Computed values

clean Si(001)-2×1, strained by +3.0% in its plane, reaction SiH3CH3(g) → SiH2CH3* + H* (dissociative adsorption) at the two atoms of one dimer (bare Si and bare Si), 2.51 nm² cell by rev-vdW-DF2//r2SCAN+rVV10 (remark: r2SCAN+rVV10 missed its lab check on barriers) → Ea (relative to the adsorbed state) 0.31 eV, transition state energy with respect to the isolated reactants -0.26 eV, reverse reaction barrier 1.90 eV, overall reaction barrier, maximum energy rise from any state to a subsequent state 0.31 eV
Cu3Au [Pm-3m, #221], (111) coherent twin boundary, normal strain of −3% across the plane (negative = compressive), σ⊥ held at the resulting value and its work included by PBEsol on r2SCAN geometries (remark: not checked against measurements) → planar fault energy 45.3 mJ/m²
gas-phase reaction Mn(EtCp)2 + HF → Mn(EtCp)F + EtCpH by r2SCAN-D4//PBE0-D3(BJ) (remark: not checked against measurements; a ground state's spin is unsure; the products need a change of spin; the barrier from the reactants' complex may be much higher) → one-step enthalpic barrier at 298 K, measured from the isolated reactants 95.2 kJ/mol
an extra Al atom in amorphous Sc2O3, charge +3, Fermi level at mid-gap, mean over cells' lowest sites by r2SCAN (remark: not checked against measurements; a learned potential made the glass; the glass settled further in some cells) → dissolution energy relative to bulk Al -4.34 eV, solution energy relative to a free Al atom -7.93 eV
(La, Ta):HfO2, antipolar orthorhombic Pbca, La/(all cations) = 6.25%, Ta/(all cations) = 6.25%, fully relaxed, single Hf28La2Ta2O64 SQS by r2SCAN+rVV10 → average AIM (Bader) charge of La 2.15 e, average AIM (Bader) charge of Hf 2.73 e, average AIM (Bader) charge of Ta 3.04 e, average AIM (Bader) charge of O -1.36 e
the transition state of the gas-phase reaction MoOF4 + Si(NH2)(OSiH3)3 → MoO(NH2)F3 + SiF(OSiH3)3, singlet path; second reactant: a molecular model of an amino group on oxide; surface modeled: silicon oxynitride by ωB97X-D3(BJ) → imaginary-mode wavenumber (magnitude) 61 cm^-1, Hirshfeld group charge Q of the atoms originating from the first reactant 0.04 e
PH3 adsorbate on a fluorinated m-ZrO2(-111) slab, 18.0 F atoms/nm², adsorbed without dissociation, 0.75/nm² by ωB97M-V//r2SCAN+rVV10 (remark: not checked against measurements; the surface is metastable, as it has a lower form; a bond of the surface opens) → ΔE_ads (negative means binding) -0.65 eV
CH3NC(CH3)O* → CH3C(O)NCH2* + H* on Ru(10-15) by r2SCAN+rVV10//rev-vdW-DF2 (remark: not checked against measurements) → ΔEr (each adsorbed species calculated separately) -0.06 eV
the Si adatom on Ni/Si-terminated L12 Ni3Si(110), ideal cut, lowest-energy termination by PBEsol (remark: the same calculation in r2SCAN missed its lab check on pure metals' adatoms) → migration barrier along [001] 1.15 eV, total activation energy of diffusion (E_form + E_mig) in the [001] direction, stoichiometric crystal at 300 °C 2.26 eV
AlBr2 adsorbed on Mo(110) by r2SCAN+rVV10//rev-vdW-DF2 (remark: the same calculation in rev-vdW-DF2 missed its lab check; some starts fell apart, so it may be short-lived) → formation energy referenced to solid Al and gas-phase HBr and H2 -4.15 eV
CaCoSi [P4/nmm, #129], r²SCAN geometry by PBEsol (remark: without dispersion, so weakly bound layers or chains may lie too far apart) → G/A (ballistic) across (001) 0.511 ×10¹⁵ S/m², G/A (ballistic) across (100) 0.426 ×10¹⁵ S/m², G/A (ballistic) across (110) 0.472 ×10¹⁵ S/m², G/A (ballistic) across (101) 0.473 ×10¹⁵ S/m², G/A (ballistic) across (111) 0.482 ×10¹⁵ S/m²
gaseous Ti(CH3N(CH3)NH)Br3 by ωB97X-D3(BJ) → dipole moment 6.50 D
the reaction SiHN(C(CH3)(NCH(CH3)2))(CH(CH3)2)* → SiN(C(CH3)(NCH(CH3)2))(CH(CH3)2)* + H* on Co/Si-terminated CoSi2(110) by optB88-vdW//rev-vdW-DF2 (remark: the same calculation in rev-vdW-DF2 missed its lab check; the saddle has no imaginary mode on a rigid slab; the surface itself rearranges) → forward barrier Ea,fwd, referenced to the adsorbed reactant 0.66 eV
Se on Sn's site in free-standing monolayer SnSe (puckered) by r2SCAN+rVV10 + SOC (remark: one charge is never the lowest in HSE06 (negative U); such values missed their lab check) → (2+/1+) double donor level above the valence band -0.26 eV, (2+/1+) double donor level below the conduction band 1.56 eV, absolute (+2/+1) transition level (vacuum level = 0) -4.90 eV
atomic Cu adsorbed on Al-terminated θ-CuAl2(001) precovered with 15.7 Al per nm², periodic surface cell of 1.46 square nanometres by rev-vdW-DF2 (remark: this method missed its lab check on clean surfaces; the surface itself rearranges; an adsorbed state may be short-lived) → formation energy against Cu(s) -0.26 eV, adsorption energy difference from the bare surface (positive if weaker) -0.66 eV
amorphous In-Ga-Zn-O (In:Ga:Zn = 1:1:2), O atom (bonded to 4 Zn; 2.18 Å from the defect) at an O vacancy (charge 0; the missing O was bonded to 1 In, 1 Ga and 2 Zn; nearest metals Zn at 1.6 Å, In at 1.9 Å, Zn at 2.3 Å, Ga at 2.5 Å and Zn at 3.2 Å) by HSE06 on r2SCAN geometries (remark: such values missed their lab check; a learned potential made the glass; it may ionize in a larger cell; includes a lasting rearrangement of the glass) → ¹⁷O NMR quadrupolar coupling parameter C_Q 1.62 MHz